DFT results

Task: estimate the PET-OMat-S (machine-learned potential) result for the (10-10) Au1 Cu1 Sn2 surface [P-3m1] (slab thickness = 7.3 Å).
Answer: surface energy γ 0.6 J/m²

Task: estimate the GGA-PBE result for the (110) fluorite-type CoSi2 surface [Fm-3m] (slab thickness = 3.8 Å) (remark: doubtful: it includes the strain energy of another functional's geometry).
Answer: surface energy γ 1.6 J/m²

Q: What does GGA-PBE give for the (110) surface of zircon-type ScPO4 [I41/amd] (9.3 Å film) (remark: doubtful: it includes the strain energy of another functional's geometry)?
A: The surface energy γ is 0.7 J/m².

Task: estimate the GGA-PBEsol result for the (010) As1 Ga1 In2 Sb2 surface [Cm] (slab thickness = 9.0 Å) (remark: doubtful: it includes the strain energy of another functional's geometry).
Answer: surface energy γ 0.5 J/m²

Task: estimate the r²SCAN result for the (100) surface of CoPtSi2 [Pmn21] (10.3 Å film) (remark: doubtful: it includes the strain energy of another functional's geometry).
Answer: surface energy γ 2.1 J/m²

Q: What does WC give for the (110) surface of rock-salt BaO [Fm-3m] (11.9 Å film) (remark: doubtful: it includes the strain energy of another functional's geometry)?
A: The surface energy γ is 0.7 J/m².

Q: What does PET-OMat-S (machine-learned potential) give for the (0001) Al1 O3 V1 surface [R-3] (slab thickness = 13.6 Å)?
A: The surface energy γ is 1.4 J/m².

Q: What does GGA-PBEsol give for the (110) Mo1 N1 Ti1 surface [Imma] (slab thickness = 5.9 Å)?
A: The surface energy γ is 2.9 J/m².

Task: estimate the DFT-LDA result for the (100) Mn1 Na1 P1 surface [P4/nmm] (slab thickness = 3.8 Å) (remark: doubtful: it includes the strain energy of another functional's geometry).
Answer: surface energy γ 1.3 J/m²

Task: estimate the GGA-PBEsol result for the (110) L10 FeNi surface (slab thickness = 7.0 Å).
Answer: surface energy γ 2.8 J/m²

Task: estimate the r2SCAN+D3(BJ) result for the (11-20) Si2 Sr1 surface [R-3m] (slab thickness = 7.8 Å) (remark: doubtful: it includes the strain energy of another functional's geometry).
Answer: surface energy γ 1.1 J/m²

Task: estimate the GGA-PBEsol result for the (0001) Nb3 Te4 surface [P6_3/m] (slab thickness = 7.2 Å).
Answer: surface energy γ 1.0 J/m²

Q: What does GGA-PBE give for the (111) Ge1 Mn3 surface [Pm-3m] (slab thickness = 6.2 Å) (remark: doubtful: it includes the strain energy of another functional's geometry)?
A: The surface energy γ is 1.9 J/m².

Q: What does r²SCAN give for the (001) surface of B20 NiSi [P213] (11.2 Å film)?
A: The surface energy γ is 0.9 J/m².

Q: What does DFT-LDA give for the (010) Co1 Ni1 Si2 surface [Pmn2_1] (slab thickness = 5.1 Å)?
A: The surface energy γ is 3.0 J/m².

Task: estimate the optB86b-vdW result for the (100) surface plane of rutile (TiO2) (slab thickness = 7.0 Å) (remark: doubtful: it includes the strain energy of another functional's geometry).
Answer: surface energy γ 1.1 J/m²
As measured, TiO2 (rutile, P42/mnm) has a mean surface energy of 2.2 J/m² (calorimetry).